Simulation summary

[PBE0@PBE] InAl2PAs2 [Cm]: theoretical smallest direct gap = 2.646 eV
[DFT-PBEsol] YInSc5N7 [Cm], (001) plane strained biaxially by -2%: longest distance from Y to its first shell of neighbours = 2.369 Å, strain normal to the (001) plane = 1.281 %